Calculated properties

We ran r²SCAN on a (110) slab of Heusler Ni₂CuSn (remark: on (110), nearest to Ni) and found that its E_a(H₂(g) dissociative adsorption, r2SCAN) is 0.11 eV. When rubidium bismuth indium sulfide (Rb₂BiInS₄) (P2/c) is calculated with r2SCAN+rVV10, the ρ is 4.83 g/cm^3, the ΔE vs. competing phases is 37 meV atom⁻¹ and the cohesive energy is 3.41 eV per atom. When Ta8Pt2C7 (P-3m1) is calculated with r²SCAN, the total magnetic moment per atom is 0.00 μB/atom. We ran r²SCAN on interstitial H in TiTaC2 (P63/mmc) and found that its change in total magnetization of the cell upon insertion of one H atom is 0.00 μ_B. When potassium tin phosphide (KSnP) (R3m) is calculated with an optimally tuned hybrid with spin-orbit coupling, the calculated bandgap energy is 1.73 eV. When Mg1 O8 Ru1 S2 (C2/m) is calculated with HSE06, the volume per atom is 11.2 Å³/atom. When the Ti-W-Re compound Ti₂WRe (Fm3̄m) (face: (1 0 0)) is calculated with a learned potential, on slabs that it relaxed and DFT didn't, the Wulff-averaged surface energy from slabs optimized by a machine learning interatomic potential without DFT relaxation is 2.94 J/m2, the relative area of the predominant {hkl} family on the equilibrium crystal shape (ECS), from MLIP-optimized slabs without DFT reoptimization is 62 %, the Wulff shape flatness (MLIP-relaxed slabs, no DFT relaxation) is 1, the Wulff shape elongation (MLIP-relaxed slabs, no DFT relaxation) is 1, the sphericity Ψ of the Wulff construction from slabs optimized with a machine-learned interatomic potential and not with DFT is 0.98 and the proportion of the equilibrium habit covered by {100} faces, based on MLP-relaxed slabs without DFT re-relaxation is 2 %. When Cs2 O24 Si4 Sr3 Te4 (R3̄) is calculated with r2SCAN+rVV10, the B_0 is 62 GPa.